Calculations on tetragonal Ti2Au2CuZnAl2 [P-4m2] with DFT-r2SCAN yield a density of states N(E) averaged over approximately EF ± 0.2 eV of 0.552 states/eV per atom.